[DSH] CsLiMgS₂ (I4̄m2): theoretical largest eigenvalue gap in the neighborhood of the Fermi level = 5.484 eV, theoretical HOMO-LUMO gap = 5.484 eV
[DFT (r2SCAN)] Mg₃Zn₄S₇ (Cm), neutral vacant zinc site (site 2 of 4), 42-atom cell: theoretical largest eigenvalue gap in the neighborhood of the Fermi level = 2.953 eV, theoretical HOMO-LUMO gap = 0.000 eV
[evGW0@r2SCAN] CN (Pnnm), substitutional boron impurity at the nitrogen site, 1 in 16: theoretical largest eigenvalue gap in the neighborhood of the Fermi level = 2.823 eV, theoretical HOMO-LUMO gap = 2.823 eV
[hybrid DFT (HSE06)] InGa4AlN6 (R3): theoretical largest eigenvalue gap in the neighborhood of the Fermi level = 2.995 eV, theoretical HOMO-LUMO gap = 2.995 eV
[hybrid DFT (HSE06)] MgZn5S5Se (Pm), neutral S vacancy (site 5 of 5), 24-atom cell: theoretical largest eigenvalue gap in the neighborhood of the Fermi level = 2.325 eV, theoretical HOMO-LUMO gap = 2.325 eV
[DFT (r2SCAN)] InAlAsSb (P3m1), neutral arsenic antisite on the indium site, 36-atom cell: theoretical largest eigenvalue gap in the neighborhood of the Fermi level = 0.340 eV, theoretical HOMO-LUMO gap = 0.340 eV
[hybrid DFT (HSE06)] Y3ScO6 (R-3), Mn substituting for Sc (site 2 of 2), 1 in 4 (remark: doubtful): theoretical largest eigenvalue gap in the neighborhood of the Fermi level = 3.379 eV
[DFT (LDA)] chalcopyrite CdSnP₂, substitutional calcium impurity at the cadmium site, 1 in 8: theoretical largest eigenvalue gap in the neighborhood of the Fermi level = 0.315 eV, theoretical HOMO-LUMO gap = 0.315 eV; vs measured: undoped CdSnP2 (chalcopyrite, I-42d): band gap 1.17 eV (298 K, direct)